{"compound": "reaction Ru(tmm)(CO)3* → Ru(CO)3* + tmm* on Ru(10-15) precovered with 2.4 tmm per nm²", "system": "1.69 nm² cell, tmm: trimethylenemethane", "method": "harmonic transition-state theory on r2SCAN+rVV10//rev-vdW-DF2", "remark": "the same calculation in rev-vdW-DF2 missed its lab check on clean surfaces' barriers; a ligand is bound by another atom than usual; the barrier may be far too high, as the path may not begin at the reactant's lowest pose; may be too fast, as any rise to the separated fragments isn't counted", "log10 kf(200 °C) in s⁻¹": 8.5, "log10 kf(300 °C) in s⁻¹": 9.6, "log10 kf(400 °C) in s⁻¹": 10.4}
{"compound": "the reaction TiF4* + H* → TiF3* + HF* on Si/Ti-terminated Ti5Si3(0001)", "method": "harmonic transition-state theory on rev-vdW-DF2", "remark": "this method missed its lab check on barriers; the program warned about an electronic state", "base-10 logarithm of the per-site forward rate constant in s⁻¹ at 200 °C and unit coverages": -16.5, "base-10 logarithm of the per-site forward rate constant in s⁻¹ at 300 °C and unit coverages": -11.3, "base-10 logarithm of the per-site forward rate constant in s⁻¹ at 400 °C and unit coverages": -7.7, "log10(k_rev/s⁻¹) at 300 °C, per site at unit coverages": 7.0}
{"compound": "the reaction CH2NH* → CHNH* + H* on Al-terminated D023-ZrAl3(110)", "method": "harmonic transition-state theory on RPBE//rev-vdW-DF2", "log10 kf(200 °C) in s⁻¹": 5.2, "log10 kf(300 °C) in s⁻¹": 6.6, "log10 kf(400 °C) in s⁻¹": 7.6, "log10(k_rev/s⁻¹) at 300 °C, per site at unit coverages": 6.7, "base-10 logarithm of the reactive sticking coefficient at 300 °C": -2.2}
{"compound": "the reaction Si3H8* → SiH3SiHSiH3* + H* on Si-terminated HfSi(210) (axes b < c < a)", "method": "harmonic transition-state theory on optB88-vdW//rev-vdW-DF2", "remark": "the same calculation in rev-vdW-DF2 missed its lab check on barriers; an adsorbate has partly split; the barrier may be too low, as DFT didn't follow the whole path", "log10 kf(200 °C) in s⁻¹": 7.5, "log10 kf(300 °C) in s⁻¹": 8.7, "log10 kf(400 °C) in s⁻¹": 9.5}
{"compound": "decomposition of surface-bound CH₃OH to surface-bound CH₃ and OH on aluminum-terminated Ni₂Al₃(101̄1)", "method": "harmonic transition-state theory on rev-vdW-DF2", "remark": "this method missed its lab check on barriers", "log10 kf(200 °C) in s⁻¹": 4.7, "log10 kf(300 °C) in s⁻¹": 6.4, "log10 kf(400 °C) in s⁻¹": 7.6, "log10(k_rev/s⁻¹) at 300 °C, per site at unit coverages": -14.2, "base-10 logarithm of the reactive sticking coefficient at 300 °C": -1.9}
{"compound": "CF₂C(O)CHC(CF₃)O(ads) → CF₃C(O)CHC(CF)O(ads) + F(ads) on Al/Cu-terminated η2-CuAl(001) in the b < c < a axis setting", "method": "harmonic transition-state theory on optB88-vdW//rev-vdW-DF2", "remark": "the same calculation in rev-vdW-DF2 missed its lab check on barriers; no saddle, as the path falls straight to the products", "log10 kf(200 °C) in s⁻¹": 12.5, "log10 kf(300 °C) in s⁻¹": 12.6, "log10 kf(400 °C) in s⁻¹": 12.6, "log10(k_rev/s⁻¹) at 300 °C, per site at unit coverages": -5.2}
{"compound": "SiCHCH₂* dissociating to CH₂CH* + Si* on Al/Cu-terminated θ-CuAl₂(101)", "method": "harmonic transition-state theory on RPBE//rev-vdW-DF2", "log10 kf(200 °C) in s⁻¹": 5.1, "log10 kf(300 °C) in s⁻¹": 6.5, "log10 kf(400 °C) in s⁻¹": 7.5, "log10(k_rev/s⁻¹) at 300 °C, per site at unit coverages": 3.5}
{"compound": "cyclo[C(CH₂CH₃)(SiI)CHCHCHCH]* + * → cyclo[C(CH₂CH₃)(Si)CHCHCHCH]* + I* on CoSi₂(110) (Co/Si-terminated)", "method": "harmonic transition-state theory on r2SCAN+rVV10//rev-vdW-DF2", "remark": "the same calculation in rev-vdW-DF2 missed its lab check on barriers", "log10 kf(200 °C) in s⁻¹": 8.0, "log10 kf(300 °C) in s⁻¹": 9.0, "log10 kf(400 °C) in s⁻¹": 9.6, "log10(k_rev/s⁻¹) at 300 °C, per site at unit coverages": 4.0}
{"compound": "HCOOH* dissociating to HCO* + OH* on Mo(110) carrying 2.3 preadsorbed (Cp) per square nanometre", "system": "surface cell area 1.75 nm²", "method": "harmonic transition-state theory on optB88-vdW//rev-vdW-DF2", "remark": "the same calculation in rev-vdW-DF2 missed its lab check on clean surfaces' barriers", "log10 kf(200 °C) in s⁻¹": 11.9, "log10 kf(300 °C) in s⁻¹": 12.2, "log10 kf(400 °C) in s⁻¹": 12.3, "log10(k_rev/s⁻¹) at 300 °C, per site at unit coverages": -0.1}
{"compound": "ZrI* → Zr* + I* on the Si-terminated ZrSi₂(021) surface (c < a < b setting)", "method": "harmonic transition-state theory on rev-vdW-DF2", "remark": "this method missed its lab check on barriers", "log10 kf(200 °C) in s⁻¹": 1.1, "log10 kf(300 °C) in s⁻¹": 3.0, "log10 kf(400 °C) in s⁻¹": 4.4, "log10(k_rev/s⁻¹) at 300 °C, per site at unit coverages": 7.0}
{"compound": "dissociation of Ni(CH₃N(CH₃)CH₂CHN(CH₃)CH₃)* into Ni* and CH₃N(CH₃)CH₂CHN(CH₃)CH₃* on Al-terminated NiAl(100)", "method": "harmonic transition-state theory on r2SCAN+rVV10//rev-vdW-DF2", "remark": "the same calculation in rev-vdW-DF2 missed its lab check on barriers", "log10 kf(200 °C) in s⁻¹": -1.7, "log10 kf(300 °C) in s⁻¹": 0.8, "log10 kf(400 °C) in s⁻¹": 2.6, "log10(k_rev/s⁻¹) at 300 °C, per site at unit coverages": 2.3}
{"compound": "reaction of adsorbed H₂ with adsorbed F to give adsorbed HF and adsorbed H on Rh(111) pre-covered with 11.9 F atoms per nm²", "system": "surface cell area 1.01 nm²", "method": "harmonic transition-state theory on rev-vdW-DF2", "remark": "this method missed its lab check on clean surfaces' barriers", "base-10 logarithm of the per-site forward rate constant in s⁻¹ at 200 °C and unit coverages": 10.2, "base-10 logarithm of the per-site forward rate constant in s⁻¹ at 300 °C and unit coverages": 10.6, "base-10 logarithm of the per-site forward rate constant in s⁻¹ at 400 °C and unit coverages": 10.8}
{"compound": "reaction Ti(N(CH3)2)3(Cp)* + H* → Ti(N(CH3)2)3* + CpH* on Si-terminated C49-TiSi2(021) (axes a < c < b)", "method": "harmonic transition-state theory on RPBE//rev-vdW-DF2", "remark": "the path may rise further; only an estimate, as no saddle converged", "base-10 logarithm of the per-site forward rate constant in s⁻¹ at 200 °C and unit coverages": -6.0, "base-10 logarithm of the per-site forward rate constant in s⁻¹ at 300 °C and unit coverages": -2.4, "base-10 logarithm of the per-site forward rate constant in s⁻¹ at 400 °C and unit coverages": 0.1, "log10(k_rev/s⁻¹) at 300 °C, per site at unit coverages": -1.7}
{"compound": "the reaction CCHCHCC* → CHCHC* + C2* on Sc/Si-terminated ScSi(010) (axes c < a < b)", "method": "harmonic transition-state theory on optB88-vdW//rev-vdW-DF2", "remark": "the same calculation in rev-vdW-DF2 missed its lab check on barriers", "log10 kf(200 °C) in s⁻¹": 3.2, "log10 kf(300 °C) in s⁻¹": 4.9, "log10 kf(400 °C) in s⁻¹": 6.1, "log10(k_rev/s⁻¹) at 300 °C, per site at unit coverages": 1.9}
{"compound": "ligand loss from Al(CH₃CH(CH₂)CH₃)2* to give Al(CH₃CH(CH₂)CH₃)* and CH₃CH(CH₂)CH₃* on aluminum/ruthenium-terminated RuAl(110)", "method": "harmonic transition-state theory on optB88-vdW//rev-vdW-DF2", "remark": "the same calculation in rev-vdW-DF2 missed its lab check on barriers", "log10 kf(200 °C) in s⁻¹": 10.7, "log10 kf(300 °C) in s⁻¹": 11.0, "log10 kf(400 °C) in s⁻¹": 11.2, "log10(k_rev/s⁻¹) at 300 °C, per site at unit coverages": 9.0}
{"compound": "elementary step SiH₂Cl₂* → SiHCl₂* + H* on the Si termination of NbSi₂(101̄2) at 16.3 nm⁻² F precoverage", "system": "surface cell area 1.53 nm²", "method": "harmonic transition-state theory on RPBE//rev-vdW-DF2", "remark": "the surface itself rearranges; the layer rearranges into a lower form than its reference; it may split as it lands; the layer has a lower arrangement that the search missed; counts from the reactant's rearranged layer; may include a further rebuilding of the surface; no saddle, and the path may rise further; the reactant is unbound in this method, so this means little", "log10 kf(200 °C) in s⁻¹": -4.2, "log10 kf(300 °C) in s⁻¹": -1.2, "log10 kf(400 °C) in s⁻¹": 0.9}